We ran r2SCAN+rVV10 on the ligand transfer F* + SiCl4 → Cl* + SiFCl3, which hands Cl to a top Al atom (originally bonded to 2 O and 2 F; already with 1 Cl in place of as many F) on fluorinated α-Al2O3(0001), with 10.2 F per nm² (1.37 nm² cell) (remark: other bonds change too; the product has a lower form; the starting surface has a lower form) and found that its product-state length of the new Cl-Al bond is 2.08 Å.